Calculated properties

When an O atom (bonded to 2 Ga and 1 Zn; 2.94 Å from the defect) at interstitial H (charge -1; as a hydroxyl; nearest metals Zn at 2.4 Å, Zn at 2.4 Å, Ga at 2.5 Å, In at 2.9 Å and Ga at 2.9 Å) in amorphous InGaZnO4 of low density (5.53 g/cm³) is calculated with HSE06 on r2SCAN geometries (remark: such values missed their lab check; a learned potential made the glass; metals trap two of the electrons, and in HSE06 such forms are almost never as stable as charge +1; includes a lasting rearrangement of the glass), the C_Q (e²qQ/h) of ¹⁷O is 4.50 MHz.